Calculated properties

Calculations on interstitial oxygen at the coincidence-lattice interface between Si-terminated CoSi$_2$(111) and Si-terminated 3C-SiC(111) (lowest-energy interstitial position, area per solute 1.10 nm², commensurate at 9:13 surface cells, twist angle of 13.9°, in-plane strains of 1.5% and 1.5% in SiC) with r2SCAN (remark: not checked against measurements; an idealized interface, with no sites tried inside the SiC) yield a segregation energy from an interstitial site in bulk CoSi2 (negative if bound) of -1.91 eV.
With PBEsol, we obtain for interstitial F at the Σ9 (221)[1-10] symmetric tilt grain boundary in fluorite CoSi2 (area per solute atom of 1.27 nm²) (remark: not checked against measurements) a segregation energy from an interstitial site in bulk CoSi2 (negative if bound) (most stable site) of -1.71 eV.
With r2SCAN, we obtain for interstitial H at the coincidence interface of Si-terminated CoSi2(111) with Ta-terminated WC-type TaN(0001) (one solute atom per 0.86 nm², matched at 7:12 surface cells, rotated by 10.9°, TaN strained by -2.2% and -2.2%) (remark: not checked against measurements; an idealized interface, with no sites tried inside the TaN) a segregation energy from an interstitial site in bulk CoSi2 (negative if bound) (most stable site) of -1.26 eV.
Calculations on interstitial B at the coincidence interface of Si-terminated CoSi2(111) with two sheets of graphene (one solute atom per 1.10 nm², matched at 3:7 surface cells, rotated by 10.9°, graphene strained by 0.1% and 0.1%) with rev-vdW-DF2 (remark: not checked against measurements; an idealized interface, with no sites tried inside the graphene) yield a segregation energy from an interstitial site in bulk CoSi2 (negative if bound) (most stable site) of -1.53 eV.
With RPBE, we obtain for interstitial B at the coincidence interface of Si-terminated CoSi2(111) with β-Si3N4(0001) (Γ = 1/0.49 atoms/nm², 4:1 interface supercell, twisted by 0°, Si$_3$N$_4$ lattice strained -1.2% and -1.2%) (remark: not checked against measurements; an idealized interface, with no sites tried inside the Si3N4) a segregation energy from an interstitial site in bulk CoSi2 (negative if bound) (most stable site) of -1.16 eV.